First-principles data

crystal; symmetry; system; functional; remark; defect formation energy [eV]
Al5Fe3; P4/mmm; neutral point defect V(Al) (site 3 of 3), 32-atom cell, Al-rich; PBEsol; -; 2.57
X2-Sc2SiO5; C2/c; neutral Si interstitial, 32-atom cell, from the pure elements; r2SCAN; -; 5.07
In3AsSb2; P1; neutral point defect V(In) (next to 1 As, 2 In and 3 Sb), 36-atom cell, from the pure elements; mBEEF; doubtful: it includes the strain energy of another functional's geometry; 0.34
PdNbTi2; P4/mmm; neutral point defect V(Nb), 32-atom cell, from the pure elements; HSE06; doubtful: it includes the strain energy of another functional's geometry; 2.84
AgMgF4; P2_1/c; neutral point defect V(Mg), 24-atom cell, from the pure elements; HSE06; doubtful: it includes the strain energy of another functional's geometry; 9.60
CoTeI; Pmmn; neutral I vacancy, 24-atom cell, from the pure elements; MACE-MPA-0 (machine-learned potential); doubtful: it includes the strain energy of another functional's geometry; 1.68
ordered Ga0.5Al0.5As0.875Sb0.125; Cm; neutral point defect V(Al) (site 1 of 4), 32-atom cell, from the pure elements; r2SCAN; doubtful; 4.09
Ga3P2As; Pmn21; neutral Ga vacancy (next to 1 As and 3 P), 24-atom cell, from the pure elements; LDA; doubtful: it includes the strain energy of another functional's geometry; 4.10
Al5InN5P; Cm; neutral point defect Li(i), 36-atom cell, from the pure elements; PBEsol; -; 1.11
HfTa2Cr8Al; P3m1; neutral Ta vacancy (next to 3 Al, 12 Cr and 1 Ta), 36-atom cell, from the pure elements; optB86b-vdW; doubtful: it includes the strain energy of another functional's geometry; 5.14
ordered Mg0.5Cd0.25Zn0.25O; P4/mmm; neutral point defect V(O) (next to 1 Cd, 3 Mg and 2 Zn), 32-atom cell, from the pure elements; PBEsol+D3(BJ); doubtful: it includes the strain energy of another functional's geometry; 4.51
VTiTa3C5; R3m; neutral point defect v(C) (site 4 of 5), 40-atom cell, from the pure elements; HSE06; doubtful: it includes the strain energy of another functional's geometry; 0.97